First-principles data

## rhombohedral ScCaC [#160]
r2SCAN results
computed band-gap energy: 0.00 eV

## trigonal GeAsSe [#164]
r2SCAN+rVV10 results
ΔE_f: -0.15 eV per atom

## monoclinic Ni₄LiO₅ [#12]
r2SCAN results
magnetic polarization J: 0.00 T
lowest energy among non-FM spin configurations, referenced to FM: -124 meV per magnetic atom

## trigonal TeSe [#154]
r2SCAN+D4 results
shear elastic modulus: 12 GPa
Young's modulus: 29 GPa

## trigonal Co₂NiCaO₆ [#162], temperature: 300
Boltzmann equation in r2SCAN+rVV10 results
direction-averaged lattice thermal conductivity κ_L at 300 K from dispersion-corrected r2SCAN: 34.8 W m⁻¹ K⁻¹
minimum principal component of κ_ph(300 K) from the BTE at the r²SCAN level: 8.98 W m⁻¹ K⁻¹
highest-to-lowest directional ratio of lattice thermal conductivity κ_l at 300 K obtained by solving the BTE with r2SCAN force constants: 5.32
average phonon broadening relative to mode frequency at 300 K from the BTE with the r2SCAN functional: 0.51 %
ratio of coherence conductivity κ_c to total lattice thermal conductivity κ_L at 300 K (BTE with the r2SCAN functional): 1.71 %

## hexagonal Pb₄HgPd₃Na [#191]
r2SCAN results
ΔE_f: -0.20 eV per atom

## LiBa4CrRe2O12 [R-3m], double counting: following, bands: r2scan, kelvin: 600
r2SCAN+DMFT at 600 K results
sensitivity of the electrical resistivity to a factor-of-ten decrease in the assumed scattering rate: 57 %

## tetragonal ZrHf₃O₈ [#121]
r2SCAN results
maximum zone-center phonon frequency without the nonanalytic correction: 718 1/cm
position of the strongest Raman peak between 120 and 400 cm⁻¹: 310 1/cm
differential Raman cross-section per unit volume of the most intense peak between 120 and 400 cm⁻¹: 257.0 10⁻⁹ per cm and steradian
area of the most intense Raman band in the 120–400 cm⁻¹ range as a percentage of the full-spectrum area: 54 %
Raman efficiency summed over all non-longitudinal modes between 120 and 400 cm⁻¹: 306.3 10⁻⁹ per cm and steradian

## orthorhombic Al₂GaMoNb₄ [#69]
isotropic Eliashberg theory in r2SCAN results
isotropic Eliashberg T_c: 4.3 K

## cubic Laves phase Mg₂La
r2SCAN results
logarithmic moment ω_log of the Eliashberg spectral function at the r2SCAN level: 8.6 meV
r2SCAN London penetration depth λ_L in the clean limit: 72 nm
r2SCAN superconducting coherence length in the clean limit: 381 nm
relative spread of the superconducting gap Δ_k across the Fermi surface in r2SCAN: 30 %
λ⟨ω²⟩: 80 meV²

## trigonal Bi₃PbTe₂ [#164]
r2SCAN+rVV10, for the best-conducting or the mean polarisation results
remark: above a zero of ε1 at 0.78 eV that is too damped to count
lowest plasmon energy (best-conducting or mean polarization): 5.73 eV

## rhombohedral SnHfPb₂O₆ [#146]
Meep, on r2SCAN+rVV10 with the gap of HSE06 results
extinction ratio of the wire grid at 193 nm: 39.9 dB
wire-grid transmittance T at λ = 193 nm: 26 %